Si3Ge5 (No. 6), biaxial ε∥ = +1%, (010) plane by Tersoff (force field) → energy relative to the unstrained cell 2.429 meV/atom, mean in-plane stress, positive in tension 1.775 GPa
Li2TaNbO6 (No. 148), (0001)-plane biaxial strain: +2.4%, cell clamped out of plane by PET-OMAD-S (machine-learned potential) → energy relative to the unstrained cell 10.69 meV/atom, mean in-plane stress, positive in tension 6.423 GPa
cubic CsSnBr3 (Pm-3m), -0.5% biaxial strain in the (110) plane by PET-OMAD-S (machine-learned potential) → energy relative to the unstrained cell 0.214 meV/atom, mean in-plane stress, positive in tension -0.178 GPa
Hf4ZrSe10 (No. 164), biaxial ε∥ = +2.4%, (0001) plane by MACE-MPA-0+D3(BJ) (machine-learned potential) → energy relative to the unstrained cell 10.27 meV/atom, mean in-plane stress, positive in tension 2.739 GPa
K2As2SnS6 (P-3), -1.5% uniaxial strain along [11-20] by PBEsol → energy relative to the unstrained cell 0.987 meV/atom, uniaxial stress, positive in tension -0.780 GPa
2H-CuInO2, biaxial ε∥ = +3.6%, (0001) plane by revPBE+D3(BJ) → energy relative to the unstrained cell 18.28 meV/atom, mean in-plane stress, positive in tension 5.717 GPa
VPbS2 (No. 194), biaxial ε∥ = -1%, (11-20) plane by PET-MAD-S 1.6 (machine-learned potential) → energy relative to the unstrained cell 1.979 meV/atom, mean in-plane stress, positive in tension -1.629 GPa
CdMnSe2 (No. 6), (100)-plane biaxial strain: +3%, cell clamped out of plane by PET-OMat-S (machine-learned potential) → energy relative to the unstrained cell 15.60 meV/atom, mean in-plane stress, positive in tension 2.834 GPa